First-principles data

| Crystal | Symmetry | System | lab value | Theory | Computed lowest direct bandgap [eV] |
|---|---|---|---|---|---|
| C40 CrSi2 | P6222 | +3% uniaxial strain along [0001] | unstrained CrSi2 (P6222): smallest direct gap = 0.67 eV (optical absorption) | HSE06 | 1.670 |